* AuBa$_2$Sb$_2$ in No. 12: r²SCAN+rVV10 reflectivity for light of wavelength 450 nm 42 %, reflectivity for light of wavelength 550 nm 41 %, reflectivity for light of wavelength 633 nm 44 %, reflectivity for light of wavelength 650 nm 44 %